Simulation summary

We ran GGA-PBE on CsRb3F4 in Pm-3m and found that its CsF–RbF mixing energy (Fm-3m endmembers as reference) is 12.63 meV per atom.